Simulation summary

| compound | symmetry | system | theory | remark | result |
|---|---|---|---|---|---|
| diamond cubic Si | Fd-3m | Se on Si's site next to interstitial N, charge +1, atom: Se with 4 Si at 2.41 to 3.08 Å, part of the defect | HSE06 ΔSCF on r2SCAN geometries | such values missed their lab check, which had only other elements; one k-point can split like atoms by about 0.3 eV; less sure, as charge may have moved towards the hole | core-level Se 3d binding-energy shift (relative to Se on Si's site at charge 0) 0.48 eV |
| a-HfO2 on monolayer WSe2 | - | Se atom (bonded to 3 W at 2.52 to 2.56 Å; 3.0 Å from the defect's centre; 1.8 Å into the monolayer WSe2 from the interface) at a Se vacancy (charge -2; 1.6 Å into the monolayer WSe2 from the interface) in a stack | r2SCAN ΔSCF on HSE06+D3(BJ) geometries | atoms' shifts narrowly missed their lab check; one small model of the interface | core-level Se 3d binding-energy shift (relative to the mean line inside the monolayer WSe2 without the defect) -0.72 eV |